## Re diffusion along the (11$\bar{2}$2)[1$\bar{1}$00] symmetric tilt grain boundary in hcp Ru
DFT-PBEsol results
remark: the same calculation in r2SCAN missed its lab check
energy barrier for migration along [1$\bar{1}$00] of the pair formed by Re on a Ru site and a Ru vacancy: 2.22 eV
energy barrier for migration along [11$\bar{2}$$\bar{3}$] of the pair formed by Re on a Ru site and a Ru vacancy: 1.29 eV